Computed values

* tetragonal Mo$_2$N(001)/cubic CoO(100) interface: r2SCAN+rVV10 (remark: this method failed a lab check: work of separation) work of separation 3.30 J/m2
* Bi$_2$Te$_2$Se/HfNBr heterobilayer: r2SCAN+rVV10 binding energy between the layers 13.3 meV/Å², interlayer distance 3.60 Å, interfacial dipole 0.0944 eV
* orthorhombic LiC(011)/cubic Si(110) interface, fit 4: r2SCAN+rVV10 work of separation 1.11 J/m2, minimum interfacial distance 1.83 Å, interfacial dipole -2.40 eV
* P63/mmc CuScO2(10-10) on R-3m CuRhO2(01-12): r2SCAN+rVV10 work of separation 1.47 J/m2, minimum interfacial distance 2.04 Å, interfacial dipole 0.105 eV
* D03 Fe$_3$Si(111)/trigonal La$_2$O$_2$S(0001) interface: r2SCAN+rVV10 (remark: this method failed a lab check: work of separation) work of separation 2.45 J/m2
* P4/mbm Mo3B2(100) on P63/mmc Ta2GaC(0001): r2SCAN+rVV10 work of separation 5.38 J/m2, minimum interfacial distance 2.14 Å, contact potential difference Φ(Mo$_3$B$_2$) − Φ(Ta$_2$GaC) -0.445 eV
* rhombohedral NiCl$_2$(0001) on top of cubic Si(111), fit 2: r2SCAN+rVV10 with HSE06 band edges ΔE$_v$ (NiCl$_2$ relative to Si) -2.46 eV, ΔE$_c$ (NiCl$_2$ relative to Si) 0.657 eV
* junction between Zn$_x$Cd$_{1-x}$Se (x = 0.6875) and Hg$_x$Mg$_{1-x}$S (x = 0.5625), pseudomorphic on Zn$_{0.6875}$Cd$_{0.3125}$Se(001): HSE06 + SOC ΔE$_c$ (Hg$_{0.5625}$Mg$_{0.4375}$S relative to Zn$_{0.6875}$Cd$_{0.3125}$Se) -0.599 eV, ΔE$_v$ (Zn$_{0.6875}$Cd$_{0.3125}$Se relative to Hg$_{0.5625}$Mg$_{0.4375}$S) 0.487 eV, calculated bandgap of Zn$_{0.6875}$Cd$_{0.3125}$Se 1.91 eV, calculated bandgap of Hg$_{0.5625}$Mg$_{0.4375}$S 1.80 eV